[HSE06 hybrid DFT] In4SbSe3 (space group I4/mmm): DOS near EF (about ±0.4 eV) = 0.298 states/eV per atom
[HISS] hexagonal gadolinium trihydride (space group P-3c1), neutral Gd vacancy defect (VGd), 24-atom cell: DOS near EF (about ±0.4 eV) = 0.058 states/eV per atom, total magnetic moment per cell = 34.1 μ_B, highest spin magnetic moment among all atomic sites = 6.923 μ_B
[r2SCAN meta-GGA] HgSbAs (space group P3m1) (remark: doubtful): DOS near EF (about ±0.4 eV) = 0.255 states/eV per atom
[MS1] Sc5SiSe4 (space group I4/m): DOS near EF (about ±0.4 eV) = 0.447 states/eV per atom
[r2SCAN+SOC] Zr2S3 (space group R-3), neutral H interstitial, 40-atom cell: DOS near EF (about ±0.4 eV) = 0.406 states/eV per atom
[DFT-LDA] Fe3Pt (space group Pm-3n): DOS near EF (about ±0.4 eV) = 1.028 states/eV per atom, electron spin polarization in an energy window around EF = -43.82 %, highest spin magnetic moment among all atomic sites = 2.658 μ_B; vs experimental value: Fe3Pt (ordered fcc, Pm-3m): ordered moment 2.7 μB (for Fe)
[r2SCAN+D3(BJ)] VMo2NbO8 (space group Cmmm) (remark: not the ground state): DOS near EF (about ±0.4 eV) = 0.316 states/eV per atom, electron spin polarization in an energy window around EF = 14.26 %, highest spin magnetic moment among all atomic sites = 1.410 μ_B
[HSEsol] Sr2Rh3PtGa4 (space group P-4m2): DOS near EF (about ±0.4 eV) = 0.308 states/eV per atom
[DFT (PBEsol)] Mg14GaSn (space group Amm2), neutral Mg vacancy defect (VMg) (site 5 of 7), 32-atom cell: DOS near EF (about ±0.4 eV) = 0.389 states/eV per atom
[r2SCAN meta-GGA] Sr2Rh2Ga3 (space group C2/m), Pd replacing Rh (PdRh), 1 in 8 (remark: doubtful: the cells may differ in a second way, such as a distortion that only some of them made, so their differences needn't come from the stated change): DOS near EF (about ±0.4 eV) = 0.391 states/eV per atom
[DFT (PBEsol)] alpha′-Ag3In, Ni replacing Ag (NiAg), 8.33% Ni: DOS near EF (about ±0.4 eV) = 0.345 states/eV per atom
[HSE06 hybrid DFT] Sr5Zn6 (space group Cmmm): DOS near EF (about ±0.4 eV) = 0.710 states/eV per atom
[DFT (PBEsol)] Nb3CoRh2 (space group C2/m): DOS near EF (about ±0.4 eV) = 1.007 states/eV per atom, ΔE_mix vs. P2/m NbRh and P2/m NbCo = 22.00 meV/atom
[DFT (PBEsol)] UFeC2 (space group P4/nmm), Zr substituting for U, 1 in 8: DOS near EF (about ±0.4 eV) = 1.125 states/eV per atom
[DFT (PBEsol)] Mg5Ag6Al (space group C2/m), neutral Mg vacancy defect (VMg) (site 1 of 3), 24-atom cell: DOS near EF (about ±0.4 eV) = 0.271 states/eV per atom
[r2SCAN+D3(BJ)-ATM] Sc2TaC2 (space group C2/c): DOS near EF (about ±0.4 eV) = 0.373 states/eV per atom